DFT results

Compound, Case, Method, Remark, Mean bond length of O bound to 3 cations (at the surface) [Å], Mean Bader charge of O bound to 3 cations (at the surface) [e], Mean bond length of OH bound to 1 cation (at the surface) [Å], Mean Bader charge of OH bound to 1 cation (at the surface) [e], Mean bond length of OH bound to 2 cations (at the surface) [Å], Mean Bader charge of OH bound to 2 cations (at the surface) [e]
a free-standing (101) film of 8 cation layers cut from monoclinic (P21/c) Hf0.5Zr0.5O2, "Hf and Zr in alternate planes, with 3 H2O taken up on each face per 41 Å² cell", r2SCAN+rVV10, not checked against measurements, 2.09, -1.30, 2.07, -0.69, 2.16, -0.69